Formula & Case & Functional & Result \\
\hline
intermediate of the gas-phase ligand exchange Cu(Me-amd) + BH3 → CuH + BH2N(C(CH3)(NCH3))(CH3) & singlet, with both the old and the new bonds; Me-amd: N,N'-dimethylacetamidinate & ωB97X-D3(BJ) & B-N internuclear distance for the bond formed in going from reactants to products 1.55 Å; Mayer bond order (MBO) of the B–N bond created during the reaction 0.86 \\
second transition state in the aqueous cleavage of the B-N bond of B(OH)2-NHBH2 (a cluster model of boron nitride) by HF with H3O⁺ & 3 further explicit waters, etchant at 1 mol/L, its parts already together, associative path; at this point: H transfer & B3LYP-D4/C-PCM & r(B–N_leaving) 1.505 Å; imaginary frequency magnitude 552 cm^-1 \\
third transition state in the aqueous cleavage of the B-N bond of B(NH2)(OH)-NHB(NH2)2 (a cluster model of boron nitride) by OH⁻ & 3 further explicit waters, etchant at 1 mol/L, associative path; at this point: B-N breaks & B3LYP-D4/C-PCM & r(B–N_leaving) 2.123 Å; imaginary frequency magnitude 277 cm^-1 \\
transition state of the gas-phase ligand exchange Cu(Me-amd) + BH3 → CuH + BH2N(C(CH3)(NCH3))(CH3) & singlet path, step 2 of 2; Me-amd: N,N'-dimethylacetamidinate & ωB97X-D3(BJ) & B-N internuclear distance for the bond formed in going from reactants to products 1.49 Å; Mayer bond order (MBO) of the B–N bond created during the reaction 0.97 \\
the first intermediate in the aqueous cleavage of the B-N bond of B(OH)2-NHB(NH2)2 (a cluster model of boron nitride) by water (helped by H3PO4) & 3 further explicit waters, etchant at 1 mol/L, associative path; at this point: adduct & B3LYP-D4/C-PCM & r(B–N_leaving) 1.612 Å \\
the second transition state in the aqueous cleavage of the B-N bond of B(OH)2-NHSiH3 (a cluster model of SiBN) by HF2⁻ & 3 further explicit waters, etchant at 1 mol/L, associative path; at this point: 2 H transfers & B3LYP-D4/C-PCM & r(B–N_leaving) 1.577 Å; imaginary frequency magnitude 783 cm^-1 \\
TS2 structure for aqueous-phase B–N scission of B(OH)₂-NHSiH₃ (a molecular model of SiBN) by the OH⁻ anion & 3 further explicit waters, etchant at 1 mol/L, associative path; at this point: H transfer & B3LYP-D4/C-PCM & r(B–N_leaving) 1.605 Å; imaginary frequency magnitude 1019 cm^-1 \\
transition state of the gas-phase ligand exchange Ti(N(CH3)2)3Cp + BH3 → TiH(N(CH3)2)2Cp + BH2N(CH3)2 & singlet path, step 2 of 2 & ωB97X-D3(BJ) & B-N internuclear distance for the bond formed in going from reactants to products 1.46 Å; Mayer bond order (MBO) of the B–N bond created during the reaction 1.06 \\